Simulation summary

Crystal & Space group & Case & Method & Remark & Result \\
\hline
Mo2S3Se & - & 2D form & PBE & doubtful & VBM depth below vacuum 5.96 eV \\
Sn3Si4Ge7 & R3m & ordered R3m structure with 43% unlike-atom pairs & PBEsol & - & relative energy vs. the R3m ordering with 29% heteroatomic pairs -0.046 meV per atom \\
CdSnO3 & C2/m & - & PBE & - & E_f -1.34 eV/atom \\
Ca3Ce3Sn2 & Pmmm & - & PET-OMat-S (machine-learned potential) & - & E_f -0.29 eV/atom \\